BeHg₃Te₂S₂ (Cmm2)
functional: DFT (LDA)
remark: doubtful: it includes the strain energy of another functional's geometry
energy of mixing from BeHg3Te4 and BeHg3S4 in the P-43m structure: 33.00 meV/atom